[r2SCAN] Ca₂CuO₃ (Immm), substitutional P impurity at the O site (P_O) (next to 2 Cu), 1/15 substitution: substitution energy = 5.98 eV
[r2SCAN] Y4As3Te (P63/mmc), neutral As vacancy (site 2 of 2), 48-atom cell: mean outward shift of the defect site's first shell of neighbours = 0.046 Å, largest shift of a host atom = 0.071 Å
[SOGGA11] Sr₄Ca₆PdIr₃ (P1): density of states within about 0.4 eV of the Fermi level = 0.493 states/eV per atom
[AM05] KAgF₃(1 0 0) slab (Pnma), thickness t = 6.2 Å (remark: doubtful: it includes the strain energy of another functional's geometry): surface energy = 0.22 J/m2
[HSEsol] Y₄RuIr₂(0001) slab (R3̄m), thickness t = 15.5 Å: work function = 2.87 eV
[LDA] Li2O (Fm-3m), (311) surface, 5.5 Å film: electron affinity = 1.65 eV
[HSEsol] Ti₄CoZn₃ (P4/mmm): theoretical band gap = 0.00 eV
[r2SCAN+rVV10] HfSe₃ (P2₁/m), substitutional Ag impurity at the Se site (Ag_Se) (site 2 of 3), 1/24 substitution (remark: doubtful): substitution energy = 0.53 eV
[r2SCAN] V2MoFe (Fm-3m), (110) surface, 6.2 Å film: density of states within about 0.2 eV of the Fermi level = 0.963 states/eV per atom
[LDA] delafossite PtCoO₂, substitutional Nb impurity at the Co site (Nb_Co), 1/7 substitution (remark: doubtful: it includes the strain energy of another functional's geometry): substitution energy = -1.83 eV
[r2SCAN] HfTiSi4 (Pmma), neutral Si-on-Ti antisite, 48-atom cell, from the pure elements: formation energy = 4.81 eV
[r2SCAN] Si7C (I-42m), (100) surface, 10.3 Å film: mean distance to the nearest neighbour = 2.106 Å, distance between the film's outermost nuclei = 8.688 Å, shortest distance between two atoms = 1.930 Å
[LDA] Zr₄Co₇Ge₃Si₃ (R3m): density of states within about 0.4 eV of the Fermi level = 0.530 states/eV per atom
[HSE06] CsY₂TlSe₄(112̄0) slab (P6̄m2), thickness t = 4.1 Å: ionization potential = 5.73 eV
[HSE03] MgCuInTe₃(0 1 0) slab (Cm), thickness t = 8.9 Å: ionization potential = 5.46 eV
[r2SCAN] TiTa₂W₄(0 0 1) slab (C2/m), thickness t = 21.3 Å: work function = 4.06 eV